Calculated properties

Calculations on Re replacing Ta (site 2 of 2) in 4H(b)-tantalum diselenide (sublattice concentration 1/12) with HSE06+D3(BJ) yield a substitutional energy of 1.0 eV.